DFT results

formula, symmetry, functional, modulus of rigidity (Hill average) [GPa], Hill Young's modulus E_H [GPa], elastic modulus C11 [GPa], elastic modulus C12 [GPa], elastic modulus C13 [GPa], elastic modulus C33 [GPa]
KC, I41/acd, PET-OMAD-S (machine-learned potential), 7.99, 21.12, 30.84, 16.16, 11.80, 35.84